rev-vdW-DF2 predicts that the reaction CH3CH2OH* → CH3CHOH* + H* on Ru(0001) precovered with 1.3 dmpd per nm² (1.59 nm² cell, dmpd: 2,4-dimethylpentadienyl) (remark: not checked against measurements) has a reaction energy (each species adsorbed separately) of -0.18 eV. rev-vdW-DF2 predicts that Ir(CH2CH)(C2H4)* dissociation into Ir(CH2CH)* and C2H4* on Ir(100) (remark: this method puts whole depositions too far uphill) has a reaction energy (each species adsorbed separately) of 0.27 eV. r2SCAN+rVV10 predicts that the etch step *Ta + *Cl → TaCl(g) (the Ta is an adatom, and takes Cl from the terrace) on Ta(110) with 0.8 Cl per nm² on its terrace (1.23 nm² cell) (remark: not checked against measurements; the open-shell product is less sure) has a reaction energy (to the separated products) of 7.18 eV, a desorption energy of the gaseous product of 6.57 eV and a desorption energy of the gaseous product (from its lowest adsorbed form found) of 6.70 eV. optB88-vdW//rev-vdW-DF2 predicts that the surface reaction SiH4* + Br* → SiH3* + HBr* on an Si/Ti-terminated C54-TiSi2(131) slab in the a < b < c axis setting (remark: not checked against measurements) has a reaction energy (each species adsorbed separately) of 1.19 eV. RPBE//rev-vdW-DF2 predicts that CO* dissociation to C* and O* on the Hf/N termination of HfN(100) (remark: not checked against measurements) has a reaction energy (each species adsorbed separately) of -0.10 eV. r2SCAN+rVV10//rev-vdW-DF2 predicts that CH3C(CH2)(CH3)NH2(a) → CH3C(CH2)2NH2(a) + H(a) on the Pt(111) facet (remark: not checked against measurements) has a reaction energy (each species adsorbed separately) of -0.47 eV. rev-vdW-DF2 gives the reaction CH3CH2I* → CH2CH2I* + H* on Rh(111) precovered with 9.9 CO per nm² (1.01 nm² cell) (remark: not checked against measurements) a reaction energy (each species adsorbed separately) of 0.87 eV. rev-vdW-DF2 on r2SCAN+rVV10 geometries predicts that the reaction Al-O + HCl → Al-Cl + H-O of one molecule with one Al-O bond in a-HfAl2O5 (single site picked for low TS energy, d(Al–O) = 1.99 Å, attacked Al coordination 5 O, leaving O coordination 2 Al + 1 Hf, angles to the bond at that O = 86°, 130°) (remark: the same calculation in r2SCAN+rVV10 missed its lab check on reaction energies; a learned potential made the glass; other bonds change too; the search is unsure in glasses with a metal; the molecule falls apart with no barrier) has a reaction energy (from the free gas and the empty glass, negative if favourable) of -0.04 eV. HSE06-D3(BJ)//r2SCAN+rVV10 gives the reaction SnH3* → SnH2* + H* (decomposition of an adsorbed fragment; the group's H moves to a surface Si atom that is three or more bonds from its site, and its Sn atom bonds to a surface Si atom that is two bonds from its site) at the two atoms of one dimer (Si-SnH3 and Si-H) on Si(001)-(2×1) with no spectator adsorbates around the reaction site (slab model with a 2.36 nm² lateral cell) (remark: not checked against measurements; a state with two lone dangling bonds may have a lower, spin-polarized form) a reaction energy of -1.08 eV. rev-vdW-DF2 gives *Ta(CH3O)5(NH3) → *Ta(CH3OH)(CH3O)4(NH2) on ε-TaN(10-11) (N-terminated) (remark: this method puts whole depositions too far uphill) a reaction energy (each species adsorbed separately) of 0.57 eV. RPBE//r2SCAN+rVV10 predicts that the reaction Cl* + H* → HCl(g) (recombinative desorption) at two neighbouring top atoms (Al-Cl and Al-H) on AlN(0001) with H background coverage around the reaction site (0.75 ML H coverage, 1.00 nm² surface cell) (remark: not checked against measurements) has a reaction energy (to the separated products) of 3.47 eV. r2SCAN+rVV10//rev-vdW-DF2 predicts that the step in which adsorbed cyclo[CCHCHCHCH] gives up H to the Al-terminated ZrAl3(110) surface of the D0_23 phase, leaving cyclo[CCCHCHCH]* (remark: not checked against measurements) has a reaction energy (each species adsorbed separately) of -0.03 eV. RPBE//rev-vdW-DF2 gives the reaction RuF5* + H* → RuF4* + HF* on Al/Ru-terminated RuAl(110) (remark: this method puts whole depositions too far uphill) a reaction energy (each species adsorbed separately) of 0.09 eV. rev-vdW-DF2 predicts that CH2* dissociation into CH* + H* on ScSi(010) (Sc/Si termination, c < a < b setting) (remark: not checked against measurements) has a reaction energy (each species adsorbed separately) of -0.17 eV. r2SCAN+rVV10//rev-vdW-DF2 gives the reaction Al(N(CH3)2)(iPr-amd)* → Al(N(CH3)2)* + iPr-amd* on Al/Cu-terminated η2-CuAl(001) (axes b < c < a) (iPr-amd: N,N'-diisopropylacetamidinate) (remark: this method puts whole depositions too far uphill) a reaction energy (each species adsorbed separately) of -0.13 eV. optB88-vdW//rev-vdW-DF2 gives the reaction Si2H6* → SiH3SiH2* + H* on Si-terminated tetragonal WSi2(112) precovered with 16.9 F per nm² (1.24 nm² cell) (remark: not checked against measurements; the surface itself rearranges; the layer rearranges into a lower form than its reference; the layer has a lower arrangement that the search missed; may include a further rebuilding of the surface) a reaction energy (each species adsorbed separately) of 0.47 eV. rev-vdW-DF2 gives the splitting of surface-bound PH3 into surface-bound PH2 and one hydrogen adatom on the molybdenum/silicon-terminated (110) face of tetragonal MoSi2 (remark: not checked against measurements) a reaction energy (each species adsorbed separately) of 0.12 eV. RPBE//r2SCAN+rVV10 gives the etch step *TiF2 + *O + HF(g) + H2O(g) → *TiF2-F + *O-H + H2O(g) (HF splitting its H-F bond over TiF2 and O, with H2O as the proton's relay) on rutile-type TiO2(110) fluorinated to 5.2 terminal F and 5.2 bridging F per square nanometer (site with one Ti having initial d(Ti–O) = 1.86, 1.90, 1.90, 2.02 Å and d(Ti–F) = 1.97, 1.97 Å, cell area 1.15 nm²) (remark: not checked against measurements; an adsorbed atom ends beneath the surface; other bonds change too; sensitive to the slab's thickness; the surface is metastable, as it has a lower form) a reaction energy (from the separated reactants to the separated products, at the best site found) of -1.22 eV. r2SCAN+rVV10//rev-vdW-DF2 predicts that the reaction Al(CH3CH(CH2)CH3)2(Me-amd)* → Al(CH3CH(CH2)CH3)2* + Me-amd* on Al-terminated Ni2Al3(10-11) (Me-amd: N,N'-dimethylacetamidinate) (remark: this method puts whole depositions too far uphill) has a reaction energy (each species adsorbed separately) of -0.42 eV. rev-vdW-DF2 predicts that the step H2O* + I* → HI* + OH* on Mo5Si3(110) with Si termination (remark: not checked against measurements) has a reaction energy (each species adsorbed separately) of 0.91 eV. RPBE//rev-vdW-DF2 gives the reaction cyclo[CH(SiH)CHCHCHCH]* → cyclo[CH(Si)CHCHCHCH]* + H* on Ni/Si-terminated NiSi(010) (axes b < a < c) (remark: not checked against measurements) a reaction energy (each species adsorbed separately) of 0.06 eV. HSE06-D3(BJ)//r2SCAN+rVV10 with a CCSD(T) cluster correction gives the reaction H2 → H* + H* (dissociative adsorption) on (0001)-oriented SiO2 in the α-quartz phase with an uncovered, siloxane-bridged surface (simulation box cross-sectional area: 1.44 nm2) (remark: not checked against measurements; another bond may react more easily; may be largely strain) a reaction energy (from the separated reactants to the product) of 2.54 eV. RPBE//rev-vdW-DF2 predicts that the reaction HfCpCl3* + Si* → HfCpCl2* + SiCl* on Si-terminated HfSi(210) (axes b < c < a) (remark: this method puts whole depositions too far uphill) has a reaction energy (each species adsorbed separately) of -0.06 eV. rev-vdW-DF2//r2SCAN+rVV10 predicts that the reaction O-ZrCl3* + H2O → O-ZrCl2(OH)* + HCl (co-reactant's ligand exchange; following O-H* + ZrCl4 → O-ZrCl3* + HCl; the grafted Zr is bonded to one O and one OH of the surface) on a-HfO2 slab with a surface OH concentration of 6.7 per nm² (simulation box cross-sectional area: 1.19 nm2) (remark: not checked against measurements; one patch of a glass that a learned potential made) has a reaction energy (from the separated reactants to the separated products) of 0.36 eV, a reaction energy (from the separated reactants to the separated products, at the best site found) of -0.01 eV, a reaction energy (from the separated reactants to the adsorbed products, before desorption) of -0.03 eV and a desorption energy of the gaseous product of 0.40 eV. r2SCAN+rVV10 predicts that the ligand transfer Cl* + Si(CH3)3(NMe2) → NMe2* + SiCl(CH3)3, which hands NMe2 to a top Cu atom (originally bonded to 3 Cl) on CuCl (110) surface (periodic surface cell, 1.60 nm² in area) (remark: not checked against measurements; other bonds change too; the product has a lower form; the whole slab distorted, so it may not be the real surface) has a reaction energy (from the separated reactants to the separated products) of 1.29 eV and a desorption energy of the gaseous product of 1.01 eV. optB88-vdW//rev-vdW-DF2 predicts that the splitting of surface-bound AlH(CH3)2 into adsorbed Al(CH3)2 and one hydrogen adatom on the aluminum-terminated (110) face of Al3Ta precovered with 5.7 iodine atoms per square nanometer (slab area 1.4 × 10⁻¹⁴ cm² per cell) (remark: this method puts whole depositions too far uphill; an adsorbed state may be short-lived) has a reaction energy (each species adsorbed separately) of -0.43 eV. HSE06-D3(BJ)//r2SCAN+rVV10 gives the etch step (*N)3Si(NH2) + HF(g) + NH3(g) → (*N)2SiF(NH2) + *NH + NH3(g) (HF breaking the Si-N back bond, with NH3 as the proton's relay) on non-crystalline Si3N4 with surface concentrations [NH2] = 4.3 nm⁻² and [NH] = 4.3 nm⁻² (scission of the 1.79 Å bond at the Si with starting Si-N bonds of 1.73, 1.73, 1.79 and 1.79 Å, in-plane cell area 1.16 nm²) (remark: not checked against measurements; its edge-sharing tetrahedra may be unusually reactive; one patch of a glass that a learned potential made; one site of one small amorphous model; other bonds change too; the product has a lower form; the surface is metastable, as it has a lower form) a reaction energy (from the separated reactants to the separated products) of -0.39 eV and a reaction energy (from the separated reactants to the adsorbed products, before desorption) of -0.71 eV. r2SCAN+rVV10//rev-vdW-DF2 gives the dissociation of adsorbed Si3H8 into adsorbed SiH3SiH2SiH2 and H on Co/Si-terminated CoSi(100) with 8.5 preadsorbed Cl atoms per nm² (slab area 1.17 × 10⁻¹⁴ cm² per cell) (remark: not checked against measurements; the surface itself rearranges; it may split as it lands; the layer rearranges into a higher form than its reference, and a lower one may exist; the slab's lower magnetic state isn't used) a reaction energy (each species adsorbed separately) of 0.54 eV. r2SCAN+rVV10//rev-vdW-DF2 gives the reaction Zr(MeCp)2* → Zr(MeCp)* + (MeCp)* on Si-terminated ZrSi2(021) (axes c < a < b) (remark: this method puts whole depositions too far uphill) a reaction energy (each species adsorbed separately) of -0.33 eV. r2SCAN+rVV10 predicts that the reaction Sn-O + HBr → Sn-Br + H-O of one molecule with one Sn-O bond in a-SnO2 (single reaction site picked for a low TS: breaking bond 1.93 Å, first shell of attacked Sn 5 O, first shell of leaving O 2 Sn, angle at leaving atom 128°) (remark: this method missed its lab check on reaction energies; a learned potential made the glass; the search is unsure in glasses with a metal; the molecule falls apart with no barrier; the attacked bond doesn't fully break) has a reaction energy (from the free gas and the empty glass, negative if favourable) of 0.30 eV. optB88-vdW//rev-vdW-DF2 predicts that the elementary step CH3CCH* → CH3C* + CH* on CoSi2(110) with mixed Co/Si termination (remark: not checked against measurements) has a reaction energy (each species adsorbed separately) of 0.37 eV. rev-vdW-DF2 gives the reaction Si2H6* → SiH3SiH2* + H* on Ni-terminated δ-Ni2Si(100) (axes b < a < c) precovered with 2.9 CH2CHCH2 per nm² (1.05 nm² cell) (remark: not checked against measurements; the layer rearranges into a higher form than its reference, and a lower one may exist; it may split as it lands; an adsorbate has partly split) a reaction energy (each species adsorbed separately) of -0.25 eV.